Computed values

tetragonal lanthanum nickel sulfide LaNi2S4 [I41/a], FM by GGA-PBEsol => largest single-site spin moment (m_max) 0.273 Bohr magnetons